Computed values

DFT-r2SCAN gives Lu₂O₃ (R3̄c) a density of states effective mass for electrons of 0.42 m_0, a conduction-band effective DOS at 300 K of 6.7e+18 per cm³, an energy distance from the lowest conduction band to the next of 1.74 eV, a valence-band hole effective mass of 4.0 m_0, a density-of-states mass m_d* for holes of 4.9 m_0 and an effective valence band density of states (300 K) of 2.8e+20 per cm³.
DFT-r2SCAN predicts that NH₆CuSe₂O₆Cl (Pnma) has an average volume per atom of 11.6 Å³ per atom.
r2SCAN shifted to the HSE06 gap predicts that Zr₂HfBa₃O₉ (P3̄m1) has a n_∞ of 2.03, an electronic contribution to the dielectric constant of 4.11, a refractive index at a wavelength of 589 nm of 2.07, a double refraction at long wavelengths of 0.000, a 589 nm birefringence of 0.000 and an Abbe number V_d of 38.
r2SCAN+U+rVV10 gives K3Na3CrBr8 (C2/m) a nearest-neighbour Cr–Br distance of 2.60 angstrom, a nearest-neighbour Na–Br distance of 2.94 angstrom and a nearest-neighbour K–Br distance of 3.20 angstrom.
r2SCAN+rVV10 predicts that C₆H₁₈CoHgN₄Sb₂Se₅ (P1̄) has an electron occupation of the 3d subshell per cobalt atom of 7.3, an occupied Co 3d band center relative to the valence band maximum of -2.25 eV, an electron occupation of the 5s subshell per antimony atom of 1.8, an occupied Sb 5s band center relative to the valence band maximum of -8.50 eV, an electron occupation of the 5p subshell per antimony atom of 2.3 and an occupied Sb 5p band center relative to the valence band maximum of -3.05 eV.
DFT-r2SCAN gives Ru₃CoMn₄ (P4/mmm) a real part of the relative permittivity at 633 nm of 3.6 and an imaginary part of the dielectric function at 633 nm of 25.
DFT-r2SCAN predicts that ordered Mg₁.₅Zn₃.₅Cu (R3̄m) has a plasma frequency ω_p of 5.38 eV, a root-mean-square Fermi velocity of 9.45 ×10⁵ m/s, a resistivity–mean free path product (ρλ) of 17.1 ×10⁻¹⁶ Ω m², a ħω_p,min of 5.06 eV, a largest intraband plasma frequency of 5.97 eV and a ρλ product along the best axis of 14.5 ×10⁻¹⁶ Ω m².
DFT-r2SCAN predicts that CuPtSc₂ (P4/mmm) has a bandgap calculated with spin–orbit coupling (SOC) of 0.00 eV.
DFT-r2SCAN gives Au₃NaCs₄ (Pmm2) a reflectance at 450 nm of 21 %, a reflectance at 550 nm of 25 %, a reflectance at 633 nm of 25 % and a reflectance at 650 nm of 26 %.
DFT-r2SCAN predicts that RuW₄V₅ (P4/mmm) has a CIE 1976 lightness of 80, a CIELAB a* of 1, a b* (CIELAB color) of 1 and a C*_ab of 1.
DFT-r2SCAN gives CoTb₂Ge₂ (C2/m) (remark: metallic, and in good metals electrons carry most of the heat) a ratio of bulk to shear moduli (K/G) of 1.57, a longitudinal speed of sound of 4.37 km s⁻¹, a shear wave velocity of 2.57 km s⁻¹, an average acoustic velocity of 2.84 km s⁻¹, a Debye temperature of 312 K and a κ_min of 0.72 W/(m·K).
r2SCAN + spin-orbit coupling gives Ba2HgS3 (Pnma) a valence-band spin splitting of 0.00 meV, a valence-band linear Rashba/Dresselhaus spin-splitting coefficient of 0.00 eV Å, a spin splitting Δ_CB of 0.00 meV and a conduction-band spin-splitting coefficient α of 0.00 eV Å.